* gaseous TeCl(OMe), name: chloro(methoxo)tellurium: G0W0@ωB97X-D3(BJ)//ωB97X-D3(BJ) binding energy of occupied level 1 (counted from the highest, with levels of like energy grouped) 8.4 eV